DFT results

rhombohedral KNdS2 (10-14) on top of rhombohedral AlF3 (11-20) by r2SCAN+rVV10 → work per unit area to separate the interface into two free surfaces 0.74 J/m2, shortest nearest-neighbor distance across the interface 2.34 Å, interfacial dipole energy -2.60 eV